* cubic Y2O3, nearest-neighbor N_{O}–Ge_{Y} pair, charge +1, C1 symmetry: RPBE at r2SCAN's lattice bond length N-Ge (at the defect) 1.873 Å
* otherwise H-covered Si(110), band of the P-H stretch of PH2 bonded to Ge (2 modes per cell) at the reacting site after the step PH3(g) → PH2* + H* (at two bonded surface atoms (bare Ge and bare Ge)), 1.3 nm² cell: r2SCAN+rVV10 (remark: the product may have lower forms) harmonic wavenumber of the band's lowest mode 2377 cm-1, harmonic wavenumber of the band's highest mode 2408 cm-1
* hydroxylated bixbyite In2O3(111) surface with 3.4 bridging OH groups per nm², N atom (in C8H25HfN4; bonded to 2 C and Hf, and to In of the surface) of reacted Hf(NMe2)4 (turned into C8H25HfN4 (with H from the slab, on In and O)), coverage 0.56 per nm²: r2SCAN on r2SCAN+rVV10 geometries (remark: other products may be lower) Bader charge of N (ground state) -1.27 e, Bader charge of N (with the core hole, counting its charge) -1.21 e, adsorbate's gain of Bader electrons with the core hole (which overstates the charge transfer) 0.25
* gas-phase dissociative ionization e⁻ + WO2(NMe2)2 → WO2(NMe2) + NMe2⁺ (rearranged) + 2 e⁻: B2GP-PLYP-D3(BJ)//ωB97X-D3(BJ) (remark: not checked against measurements) thermochemical threshold energy at 0 K 9.73 eV